Simulation summary

orthorhombic CdGeAsP [I2$_1$2$_1$2$_1$] by r²SCAN => bulk over shear modulus 1.94, longitudinal sound speed 4.73 km/s, transverse sound speed 2.61 km/s, mean sound speed 2.91 km/s, Debye temperature 302 K, minimum lattice thermal conductivity 0.67 W/(m K)
YTi2Pt2In3 [Amm2] by r²SCAN => plasma frequency 3.16 eV, rms Fermi velocity 4.50 ×10⁵ m/s, resistivity times mean free path 23.7 ×10⁻¹⁶ Ω m², lowest plasma frequency 1.89 eV, highest plasma frequency 4.78 eV, resistivity times mean free path along best axis 11.3 ×10⁻¹⁶ Ω m²